Calculated properties

[DD-RSH-CAM] ferroelectric orthorhombic HfO2, Mn interstitial defect (Mn_i) (remark: this charge state isn't settled): distance from the Mn atom to its nearest neighbour, O (charge -1) = 1.97 Å, distance from the Mn atom to its nearest neighbour, O (charge -3) = 2.08 Å